lone Nb ad-atom directly on TiC(100), with no layer in between by r2SCAN+rVV10 (remark: this method missed its lab check on barriers) → lowest hopping diffusion barrier 0.824 eV
amorphous Al<sub>2</sub>O<sub>3</sub> with a surface OH density of 7.2 nm⁻², C atom (in a molecule with no bond to the surface; bonded to 3 H and Pt; one of 3 alike) of intact adsorbed Pt(MeCp)Me3, at a coverage of 0.90/nm² by PBEsol ΔSCF on r2SCAN+rVV10 geometries (remark: its lab check passed, but had no case like this; one small patch, and a learned potential made the glass; the surface is metastable, as it has a lower form) → C 1s binding energy (referenced to the vacuum level of the adsorbate-free surface, calibrated to one measured line) 288.77 eV
Hf(NH<sub>3</sub>)Cl(ads) → Hf(NH<sub>3</sub>)(ads) + Cl(ads) on HfN(100) with mixed Hf/N termination by harmonic transition-state theory on r2SCAN+rVV10//rev-vdW-DF2 (remark: the same calculation in rev-vdW-DF2 missed its lab check on barriers) → log₁₀ of the forward rate constant k<sub>f</sub> (s⁻¹) at 200 °C 5.2, log₁₀ of the forward rate constant k<sub>f</sub> (s⁻¹) at 300 °C 6.4, log₁₀ of the forward rate constant k<sub>f</sub> (s⁻¹) at 400 °C 7.2
In/Y co-doped zinc-blende AlN (8.33% In and 8.33% Y, as fractions of cation sites), stress-free, Al<sub>40</sub>In<sub>4</sub>Y<sub>4</sub>N<sub>48</sub> SQS supercell, one configuration by r2SCAN+rVV10 → average volume per cation 22.58 Å3
bilayer of α-In2Se3-type Al2Te3 (fourfold side down) sliding from AbBcA BaAcB to AbBcA CbBaC stacking, sites labeled bottom to top, uppercase for anions and lowercase for cations by r2SCAN+rVV10 (remark: not checked against measurements; rough, as the gap is nearly or fully closed) → change in the electrostatic potential step (top vacuum minus bottom vacuum) 19.4 mV, magnitude of ΔP_2D/2 on switching (out-of-plane dipole per unit area) 0.086 pC/m, interlayer binding energy (in AbBcA BaAcB stacking) 15.40 meV/Å², peak interlayer shear stress (out of AbBcA BaAcB stacking) 260 MPa
reaction Ni(CO)4* → Ni(CO)3* + CO* on Ni-terminated δ-Ni2Si(100) (axes b < a < c) precovered with 2.9 N(CH3)2 per nm², surface cell area 1.05 nm² by RPBE//rev-vdW-DF2 (remark: the layer rearranges into a higher form than its reference, and a lower one may exist; an adsorbed state may be short-lived; it may split as it lands; the saddle is mainly another motion than the bond's breaking; the reactant is unbound in this method, so this means little; the top lies below the separated reactants or products) → E<sub>a</sub> from the adsorbed reactant -0.01 eV
H/Ge(100)-(2×1) with H-Ge-Ge-H dimers, etch step (*Ge)2(*GeH)Ge• + HCl(g) → (*Ge)2(*GeH)GeCl + H(g) (the dangling bond taking Cl from HCl), 1.28 nm² surface cell by HSE06-D3(BJ)//r2SCAN+rVV10 (remark: this method missed its lab check on barriers; semilocal DFT tends to lower or remove radicals' barriers) → E<sub>act</sub> (adsorbed reactants → TS) 1.15 eV, energy of the transition state with respect to the infinitely separated reactants 0.87 eV, backward activation energy E<sub>a</sub>,b (adsorbed products as reference) 0.13 eV, effective barrier (largest energy rise from an earlier to a later state along the pathway, including desorption) 1.15 eV
the reaction CH3CH2CCHCCHCH* → CHCHCCHC* + C2H5* on Co/Si-terminated CoSi2(110) by RPBE//rev-vdW-DF2 → E<sub>a</sub> from the adsorbed reactant 1.51 eV
antipolar orthorhombic Pbca HfO<sub>2</sub> with an indium cation fraction of 6.25% and a compensating oxygen-vacancy concentration of 1.56% of O sites, in-plane cell vectors of the polar phase's (111) plane scaled by +2% biaxial strain, own orientation of lowest energy, one special quasi-random Hf<sub>30</sub>In<sub>2</sub>O<sub>63</sub> cell by DFT (PBEsol) (remark: not checked against measurements) → relative energy with respect to the ferroelectric Pca2_1 film -8.9 meV per formula unit
α-cristobalite SiO<sub>2</sub>(101) surface with 4.9 single silanol groups/nm², reaction O-SiH3* + glycol → O-SiH2(OCH2CH2OH)* + H2 (co-reactant's ligand exchange; following O-H* + SiH3(NiPr2) → O-SiH3* + HNiPr2; the grafted Si is bonded to one O of the surface), 1.63 nm² supercell by RPBE//r2SCAN+rVV10 (remark: r2SCAN+rVV10 missed its lab check on barriers; a higher saddle may lie on the way) → E<sub>act</sub> (adsorbed reactants → TS) 1.50 eV, barrier height measured from the separated reactants 1.27 eV, reverse energy barrier from the product state before desorption 2.18 eV
4H-SiC in P63mc, F on C's site next to Si on C's site, 4H polytype, charge 0, spin 1/2, on the quasi-cubic site of C and the quasi-cubic site of C, about C1 symmetry, nucleus: Si with 2 C at 1.88 to 1.91 Å and 2 Si at 2.21 to 2.45 Å, 3.21 Å from the atom with the most spin by DD-PBE0 on HSE06 geometries (remark: the isotropic part lacks core polarization) → ²⁹Si Fermi contact term -65.3 MHz, axial spin-dipolar term b of the ²⁹Si A-tensor (A∥ = a<sub>iso</sub> + 2b) -3.59 MHz
m-hafnium dioxide, pair made of Ca at the Hf position and a Cu interstitial, charge 0, spin 1/2, about C1 symmetry, nucleus: Ca with 7 O at 2.19 to 2.40 Å and 1 Cu at 2.52 Å, part of the defect, 2.52 Å from the atom with the most spin by DD-PBE0 on HSE06 geometries (remark: the isotropic part lacks core polarization) → ⁴³Ca Fermi contact coupling 1.51 MHz, anisotropic ⁴³Ca hyperfine constant b (A∥ = a + 2b) -0.10 MHz
AlP (aluminum monophosphide) in F-43m, Cd_Al at the P core of the 30° Shockley partial dislocation, Burgers vector 1/6⟨112⟩, line along ⟨110⟩, glide plane (111), core structure: glide set, with its core atoms paired along the line, one defect per 15.5 Å of line by DFT (r2SCAN) → nearest-neighbour distance of Cd in the bulk, charge state -1 2.52 Å, Löwdin charge of Cd in the bulk, charge state -1 1.32 e
fluorinated (-111) facet of m-ZrO<sub>2</sub> carrying 18.0 F per nm², recoil ejection of F from the surface, F bonded to 2 Zr atoms of the slab and 0.86 Å lower than the highest atom, initial velocity along the outward normal, 1.33 nm² supercell, T = 0 K by DFT (r2SCAN) (remark: on a coarse k-mesh that may miss the band edges) → theoretical band gap E<sub>g</sub> of the slab prior to recoil 4.70 eV
isolated Al adatom on Zn(0001) at an A step (square microfacet) by transition-state theory on RPBE with r2SCAN+rVV10's prefactor (remark: the same calculation in r2SCAN+rVV10 missed its lab check on barriers; the adatom is metastable, as it's lower once it enters or rearranges the surface; the prefactor is assumed, and may be tenfold off; only a scale, as the barrier is under 3 kT) → exchange-mediated step-descent rate per path, 25 °C 2.3e+12 s⁻¹, exchange-mediated step-descent rate per path, 100 °C 2.4e+12 s⁻¹, exchange-mediated step-descent rate per path, 250 °C 2.4e+12 s⁻¹, exchange-mediated step-descent rate per path, 400 °C 2.5e+12 s⁻¹
one He atom on free-standing monolayer h-BN with a triangular 16-atom hole (ten B and six N) whose 12 rim atoms are replaced by O, two-sided asymmetry of the relaxed defect, with one side defined as upper by RPBE-D3(0) on r2SCAN+rVV10 geometries (remark: r2SCAN+rVV10 missed its lab check on the few such cases measured) → adsorption energy E<sub>ads</sub> (upper-face physisorbed state, negative if bound) -0.026 eV
unsupported 5-cation-layer Hf<sub>0.5</sub>Zr<sub>0.5</sub>O<sub>2</sub> (111) slab cleaved from the centrosymmetric orthorhombic Pbcn phase, cations ordered in alternating Hf and Zr planes, 1 HF added to each face of the 48 Å² surface cell, Miller indices for a 4.9 × 5.7 × 5.2 Å cell by LDA on r2SCAN+rVV10 geometries (remark: not checked against measurements; it may have no barrier to the lower form; only metastable) → surface energy σ (mean of both faces, relative to the crystal and free HF at 0 K) 0.62 J/m², formation energy relative to monoclinic P21/c bulk and gas-phase HF at 0 K 381.8 meV per cation
the aqueous cleavage of the Ga-As bond of Ga(OH)2(H2O)-AsH2 (a cluster model of GaAs) by HF, 6 further explicit waters, etchant at 1 mol/L, a path on which the metal first binds the new group by B3LYP-D4/C-PCM (remark: this method missed its lab check; the metal has fewer neighbors than in many solids, so may react far more easily than its film; the metal may hold too few waters; ωB97M-V's barriers on metals are below measured ones) → increase in Gibbs energy at 25 °C across the pair of points setting the barrier in ωB97M-V 70.3 kJ/mol
NbSi<sub>2</sub> (niobium disilicide) in P6<sub>2</sub>22 by PBEsol on r2SCAN geometries → enthalpy of formation -0.66 eV/atom [measured: formation enthalpy = -138.1 kJ/mol (hexagonal, 298 K)]
gas-phase formation of SiH<sub>2</sub>(NH<sub>2</sub>)<sub>2</sub> and HI from SiH<sub>2</sub>INH<sub>2</sub> and NH<sub>3</sub> by protonolysis by ωB97X-D3(BJ) → R_Si–I (reacting bond in reactant 1) 2.45 Å, Mayer bond order (MBO) of the reactive Si–I bond in the first reactant 1.09, Hirshfeld stockholder charge of the first reactant's silicon atom 0.34 e, reacting H-N bond distance in reactant 2 1.01 Å, Mayer bond order of the reacting H-N bond in the second reactant 1.00
AlN(10-10), clean surface, band of the antisymmetric N-C stretch of CH3 bonded to N (the highest in wavenumber of 3 such; one mode per cell) at the reacting site after the step Hf(NMe2)4 → Hf(NMe2)3* + NMe2*, cell area 0.9 nm² by HSE06-D3(BJ) (remark: the product may have lower forms) → harmonic vibrational frequency 1216 cm-1
elementary step BH<sub>3</sub>* + Cl* ⟶ BH<sub>2</sub>* + HCl* on Cl-precovered Ru(0001) at 5.9 Cl per nm², surface cell area 1.02 nm² by rev-vdW-DF2 (remark: this method missed its lab check on clean surfaces' barriers) → activation energy relative to the separately adsorbed reactants 1.72 eV, activation barrier for the back reaction starting from separately adsorbed products 1.00 eV
the reaction Ir(EtCp)(chd)* → Ir(cyclo[CH2CHCHCHCHCH])(EtCp)* + H* on Ir(100), chd: 1,3-cyclohexadiene by rev-vdW-DF2 (remark: this method missed its lab check; an adsorbed state has a lower form, perhaps behind a barrier) → E<sub>a</sub> from the adsorbed reactant 0.73 eV
pristine (10-10) surface of wurtzite ZnO, ordered monolayer of the carboxylic acid C12H24O3 (R-COOH → RCOO* + H*, R = 11-hydroxyundecyl, H* on a surface anion), 3.98 × 10¹⁴ molecules/cm², 2 per cell by r2SCAN+rVV10 on rev-vdW-DF2 geometries (remark: not checked against measurements) → per-molecule reaction energy ΔE<sub>r</sub> (from the uncoated surface and gaseous reactant, ΔE<sub>r</sub> < 0 favorable) -3.19 eV
initially bare GaAs(110), after adsorbing 8.9 Cl per nm², 1.35 nm² cell by r2SCAN+rVV10 (remark: a rebuilt layer, which a real surface needn't reach; this method missed its lab check on level shifts) → change in vacuum level on surface modification, aligned to the potential in the slab interior 1.32 eV
diamond cubic Si in Fd-3m, Pt on Si's site next to S on Si's site, net spin 0 μB at charge +2 and 1 μB at charge +1 by HISS (remark: such values missed their lab check) → E<sub>em</sub> for electron capture at q = +2 (vertical, if radiative) 0.89 eV, vertical photoionization energy for electron emission from charge state +1 1.17 eV, E<sub>em</sub> for hole capture at q = +1 (vertical, if radiative) 0.25 eV, vertical photoionization energy for hole emission from charge state +2 0.53 eV
bilayer of GaSe-type GaInS2 (S-In-Ga-S from the bottom) on SnS2 midway between AbC AbbA and AbC BccB stacking, site order bottom to top, uppercase = anion, coherently strained layers by r2SCAN+rVV10 (remark: not checked against measurements) → energy relative to AbC AbbA stacking 13.24 meV per unit cell, van der Waals gap (distance between facing atomic planes) 3.196 Å, change in electrostatic potential from the bottom vacuum to the top vacuum 432.2 mV
reaction of HF with SiF<sub>3</sub>–OSi(OH)<sub>3</sub> (model compound for SiO<sub>2</sub>) that cleaves the Si–O linkage in aqueous solution, 6 extra explicit H2O, [etchant] = 1 M, associative pathway by PBE0-D3(BJ)/SMD//B3LYP-D4 (remark: this method missed its lab check; the change with temperature is unreliable) → lg(k/s⁻¹) per bond from Eyring theory at 80 °C and c(etchant) = 1 mol/L 7.1
BN (boron nitride) in F-43m, pair made of Be at the B position and Be at the B position, lowest formation energy configuration for each q by DFT (r2SCAN) (remark: the pair may not be bound; not checked against measurements) → relaxation volume for q = -2, E<sub>F</sub> at the VBM 5.8 Å3, ΔV<sub>rel</sub> (q = -2, E<sub>F</sub> = E<sub>C</sub>) 4.8 Å3, (dE_f/dε_∥)_min over orientations, (001) biaxial strain, tension positive, q = -2, E<sub>F</sub> = E<sub>VBM</sub> -232 meV/%, max. slope of formation energy vs. (001) biaxial tensile strain across orientational variants of the defect, q = -2, E<sub>F</sub> = VBM -209 meV/%, dE_f/dε for uniaxial stress ∥ [110] (ε > 0 in tension, q = -2, E<sub>F</sub> = E<sub>VBM</sub>, min. over orientations) -117 meV/%, formation energy change per unit tensile strain under [110] uniaxial stress, highest value over orientations, q = -2, E<sub>F</sub> at the valence band maximum -98 meV/%
RhCl(CO)<sub>2</sub> on Al-precovered Rh(211) (5.6 Al/nm²), surface cell area 1.07 nm² by optB88-vdW//rev-vdW-DF2 (remark: the same calculation in rev-vdW-DF2 missed its lab check on clean surfaces; a ligand is bound by another atom than usual; an adsorbed state may be short-lived; it may split as it lands) → binding energy to the surface (negative if bound) -4.22 eV, ΔE<sub>ads</sub> relative to the clean surface (positive = weaker adsorption) 0.06 eV
wurtzite GaN with Li on 4.17% of the cation sites and Ta on 4.17% of the cation sites, stress-free, one quasi-random Ga44Li2Ta2N48 cell, lowest unconstrained path found for polarization reversal in 48 formula units by HSE06 on r2SCAN+rVV10 geometries (remark: not checked against measurements) → switching barrier E<sub>b</sub> 95.5 meV per formula unit
LaF<sub>3</sub> bulk phase in P-3c1, etch reaction LaF3(s) + CF3COOH(g) → LaF2(CF3COO)(g) + HF(g) by ωB97M-V//r2SCAN+rVV10 (remark: only r2SCAN+rVV10 has a lab check's verdict) → ΔE<sub>rxn</sub> per atom removed (overall reaction) 4.42 eV